First-principles data

Calculations on a Sb_Hf center in hafnium silicate (HfSiO4) in I41/amd, no. 141 (net spin 1 μB at charge -2 and 0 μB at charge -3) with HISS (remark: one charge is never the lowest (negative U); a lower electronic state was found; such values missed their lab check) yield a reorganization energy in charge state -2, from the optimized geometry of charge state -3 of 2.99 eV and a reorganization energy in charge state -3, from the optimized geometry of charge state -2 of 1.63 eV.

Calculations on a C_Ge center in ordered GeSe0.25S0.75 in P-1, no. 2 (an ordered alloy, on the 2i site with 2 S + 1 Se neighbours at a mean 2.47 Å) with r²SCAN+rVV10 with HSE06 band edges (remark: a charge may not be stable; unreliable, as a larger cell changes the relaxation energy greatly) yield a Franck–Condon shift for electron capture at charge +1 of 0.21 eV and an average phonon energy for electron capture in charge state +1 of 27 meV.

With HSE06 hybrid DFT, we obtain for an As_O center in c-indium oxide (net spin 1 μB at charge +2 and 0 μB at charge +1) (remark: it has rearranged away from the named sites; one charge is never the lowest (negative U); such values missed their lab check) a reorganization energy in charge state +2, from the optimized geometry of charge state +1 of 0.76 eV, a Huang–Rhys factor in charge state +2, starting from the geometry of charge state +1 of 24, an effective vibrational energy ħΩ of the charge +2 state along the +2/+1 configuration coordinate of 26 meV, a reorganization energy in charge state +1, from the optimized geometry of charge state +2 of 0.81 eV, a Huang–Rhys factor in charge state +1, starting from the geometry of charge state +2 of 25 and an effective vibrational energy ħΩ of the charge +1 state along the +2/+1 configuration coordinate of 27 meV.

With r2SCAN meta-GGA, we obtain for Vac_C-S_C in 4H-silicon carbide (on the hexagonal site of C and the hexagonal site of C, net spin 1 μB at charge +1 and 0 μB at charge 0) (remark: such values missed their lab check) a reorganization energy in charge state +1, from the optimized geometry of charge state 0 of 0.48 eV, a Huang–Rhys factor in charge state +1, starting from the geometry of charge state 0 of 11, an effective vibrational energy ħΩ of the charge +1 state along the +1/0 configuration coordinate of 37 meV, a reorganization energy in charge state 0, from the optimized geometry of charge state +1 of 0.54 eV, a Huang–Rhys factor in charge state 0, starting from the geometry of charge state +1 of 11 and an effective vibrational energy ħΩ of the charge 0 state along the +1/0 configuration coordinate of 42 meV.

With HISS, we obtain for a S_O center in ordered Hf0.5Zr0.5O2 in Pc, no. 7 (on the O site with 2 Hf + 2 Zr neighbours at a mean 2.19 Å, net spin 0 μB at charge +6 and 1 μB at charge +5) (remark: it has rearranged away from the named sites; one charge is never the lowest (negative U); an unsure charge correction; a lower structure may be missing; such values missed their lab check) a reorganization energy in charge state +6, from the optimized geometry of charge state +5 of 2.90 eV, a Huang–Rhys factor in charge state +6, starting from the geometry of charge state +5 of 47, an effective vibrational energy ħΩ of the charge +6 state along the +6/+5 configuration coordinate of 61 meV, a reorganization energy in charge state +5, from the optimized geometry of charge state +6 of 1.66 eV, a Huang–Rhys factor in charge state +5, starting from the geometry of charge state +6 of 50 and an effective vibrational energy ħΩ of the charge +5 state along the +6/+5 configuration coordinate of 30 meV.

Calculations on S_N-Li_Ga in wurtzite gallium nitride in P63mc, no. 186 (net spin 1 μB at charge 0 and 0 μB at charge -1) with HISS (remark: such values missed their lab check) yield a reorganization energy in charge state 0, from the optimized geometry of charge state -1 of 0.77 eV, a Huang–Rhys factor in charge state 0, starting from the geometry of charge state -1 of 18, an effective vibrational energy ħΩ of the charge 0 state along the 0/-1 configuration coordinate of 37 meV, a reorganization energy in charge state -1, from the optimized geometry of charge state 0 of 0.85 eV, a Huang–Rhys factor in charge state -1, starting from the geometry of charge state 0 of 18 and an effective vibrational energy ħΩ of the charge -1 state along the 0/-1 configuration coordinate of 43 meV.

With r2SCAN meta-GGA, we obtain for H_i-S_O in monoclinic hafnium oxide (on the O site with 3 Hf neighbours at a mean 2.08 Å, net spin 1 μB at charge +2 and 0 μB at charge +1) (remark: it has rearranged away from the named sites; one charge is never the lowest (negative U); such values missed their lab check) a reorganization energy in charge state +2, from the optimized geometry of charge state +1 of 0.91 eV, a Huang–Rhys factor in charge state +2, starting from the geometry of charge state +1 of 25, an effective vibrational energy ħΩ of the charge +2 state along the +2/+1 configuration coordinate of 29 meV, a reorganization energy in charge state +1, from the optimized geometry of charge state +2 of 1.25 eV, a Huang–Rhys factor in charge state +1, starting from the geometry of charge state +2 of 32 and an effective vibrational energy ħΩ of the charge +1 state along the +2/+1 configuration coordinate of 33 meV.

With r2SCAN meta-GGA, we obtain for an Ir_Al center in wurtzite aluminum nitride in P63mc, no. 186 (net spin 2 μB at charge -2 and 1 μB at charge -3, in a metastable form at charge -3) (remark: such values missed their lab check) a reorganization energy in charge state -2, from the optimized geometry of charge state -3 of 0.84 eV, a Huang–Rhys factor in charge state -2, starting from the geometry of charge state -3 of 33, an effective vibrational energy ħΩ of the charge -2 state along the -2/-3 configuration coordinate of 21 meV, a reorganization energy in charge state -3, from the optimized geometry of charge state -2 of 0.73 eV, a Huang–Rhys factor in charge state -3, starting from the geometry of charge state -2 of 27 and an effective vibrational energy ħΩ of the charge -3 state along the -2/-3 configuration coordinate of 21 meV.

With DD-r²SCAN, we obtain for N_O-Li_Zn in IGZO (InGaZnO4) in P2/m, no. 10 (with its cations ordered, on the O site with 2 Ga + 2 Zn neighbours at a mean 2.03 Å, net spin 2 μB at charge +2 and 1 μB at charge +1, in a metastable form at charge +2) (remark: one charge is never the lowest (negative U); such values missed their lab check) a reorganization energy in charge state +2, from the optimized geometry of charge state +1 of 1.46 eV, a Huang–Rhys factor in charge state +2, starting from the geometry of charge state +1 of 58, an effective vibrational energy ħΩ of the charge +2 state along the +2/+1 configuration coordinate of 22 meV, a reorganization energy in charge state +1, from the optimized geometry of charge state +2 of 1.65 eV, a Huang–Rhys factor in charge state +1, starting from the geometry of charge state +2 of 52 and an effective vibrational energy ħΩ of the charge +1 state along the +2/+1 configuration coordinate of 29 meV.

With DD-r²SCAN, we obtain for a Mo_i center in α-alumina (net spin 1 μB at charge -1 and 0 μB at charge -2) (remark: one charge is never the lowest (negative U); such values missed their lab check) a reorganization energy in charge state -1, from the optimized geometry of charge state -2 of 1.13 eV, a Huang–Rhys factor in charge state -1, starting from the geometry of charge state -2 of 15, an effective vibrational energy ħΩ of the charge -1 state along the -1/-2 configuration coordinate of 64 meV, a reorganization energy in charge state -2, from the optimized geometry of charge state -1 of 1.11 eV, a Huang–Rhys factor in charge state -2, starting from the geometry of charge state -1 of 15 and an effective vibrational energy ħΩ of the charge -2 state along the -1/-2 configuration coordinate of 63 meV.

Calculations on Vac_O-C_O in beta-gallium oxide (on the O site with 4 Ga neighbours at a mean 2.01 Å and the O site with 3 Ga neighbours at a mean 1.87 Å, net spin 0 μB at charge +2 and 1 μB at charge +1, in a metastable form at charge +1) with DD-r²SCAN (remark: one charge is never the lowest (negative U); such values missed their lab check) yield a reorganization energy in charge state +2, from the optimized geometry of charge state +1 of 2.40 eV.

Calculations on Vac_N-C_Si in beta-silicon nitride in P63/m, no. 176 (on the N site with 3 Si neighbours at a mean 1.73 Å, net spin 1 μB at charge +2 and 0 μB at charge +1) with DD-r²SCAN (remark: one charge is never the lowest (negative U); such values missed their lab check) yield a reorganization energy in charge state +2, from the optimized geometry of charge state +1 of 1.49 eV, a Huang–Rhys factor in charge state +2, starting from the geometry of charge state +1 of 38, an effective vibrational energy ħΩ of the charge +2 state along the +2/+1 configuration coordinate of 35 meV, a reorganization energy in charge state +1, from the optimized geometry of charge state +2 of 1.79 eV, a Huang–Rhys factor in charge state +1, starting from the geometry of charge state +2 of 35 and an effective vibrational energy ħΩ of the charge +1 state along the +2/+1 configuration coordinate of 47 meV.